{"compound": "Al2Zn3Ti4", "space_group": "C2/m", "method": "DFT-r2SCAN", "magnetic moment per atom [μB/atom]": 0.00}
{"compound": "NaNb13O33", "space_group": "C2/m", "method": "DFT-r2SCAN", "electric field gradient (EFG) Vzz at sodium nuclei [×10²¹ V/m²]": 1.63, "Na quadrupolar asymmetry parameter ηQ": 0.36, "magnitude of the Na quadrupole coupling constant [MHz]": 4.09, "maximum sodium nuclear quadrupole resonance (NQR) frequency [MHz]": 2.09}
{"compound": "Al4Au6Ca", "space_group": "P-6m2", "method": "DFT-r2SCAN", "reflectance at 450 nm [%]": 62, "reflectance at 550 nm [%]": 70, "reflectance at 633 nm [%]": 70, "reflectance at 650 nm [%]": 71}
{"compound": "Ni4TiZr2As4", "space_group": "Pm", "method": "DFT-r2SCAN", "ωp [eV]": 0.96, "RMS Fermi velocity [×10⁵ m/s]": 1.88, "resistivity–mean free path product (ρλ) [×10⁻¹⁶ Ω m²]": 109, "minimum plasma energy ħω_p [eV]": 0.71, "ħω_p (max) [eV]": 1.15, "product of resistivity and electron mean free path along the most favourable axis [×10⁻¹⁶ Ω m²]": 77.6}